First-principles data

Compound  System  Functional  Remark  O 1s BE shift (initial state only) vs. mean O BE of the defect-free film [eV]  ΔEB(O 1s, initial state) with respect to the same site in the defect-free cell [eV]
amorphous InGaZnO4 of low density (4.75 g/cm³)  O atom (bonded to 3 In; 3.19 Å from the defect) at interstitial H (charge -1; as H on metal; nearest metals Zn at 1.7 Å, In at 2.2 Å, In at 2.2 Å, Ga at 2.9 Å and In at 3.3 Å)  r2SCAN  not checked against measurements; a learned potential made the glass; usually not the lowest form at this charge; includes a lasting rearrangement of the glass; without the cell's charged background, about 0.2 eV higher per unit of positive charge; with the core hole its sign may differ  -0.84  -0.23